We ran HSE03+SOC on PdPt3Au2Zn2 in I4mm, no. 107 (remark: doubtful: it includes the strain energy of another functional's geometry) and found that its enthalpy of mixing ΔH_mix from the P4/mmm end members Pd2AuZn and Pt2AuZn is 2.271 meV per atom.